DFT results

| Crystal | Symmetry | System | Theory | net spin moment [μB/atom] |
|---|---|---|---|---|
| WMoCo6 intermetallic | P-6m2 | at a pressure of 15 GPa | r²SCAN | 0.31 |